Computed values

At the LAK level, a 2D slab of Ge2Sc2S5 (P-3m1, No. 164) (layer number N = 1) shows an ionization potential (IP) of 6.18 eV.

According to HSE06@PBE, m-ZrO2(001) (t_film = 10.6 Å) has an ionization potential (IP) of 8.37 eV.

According to r²SCAN, rock salt ScN(110) (t_film = 8.0 Å) has an ionization potential (IP) of 3.17 eV.

According to r2SCAN+rVV10, a 2D slab of rhombohedral CrCl3 (2-layer slab) has an ionization potential (IP) of 7.38 eV.

At the PBEsol level, the (100) surface of Sr2HfZrO6 (I4/m) (5.7 Å film) shows an ionization potential (IP) of 5.35 eV.

According to PBEsol, GeSiCSn(11-20) (P3m1, No. 156) (t_film = 3.7 Å) has an ionization potential (IP) of 4.84 eV.

At the PBEsol level, a 2D slab of PtSn2ZrSe8 (P2/m, No. 10) (layer number N = 1) shows an ionization potential (IP) of 5.80 eV.

At the LDA level, a 2D slab of BiSbTe2Se (R3m, No. 160) (2-layer slab) (remark: doubtful) shows an ionization potential (IP) of 5.60 eV.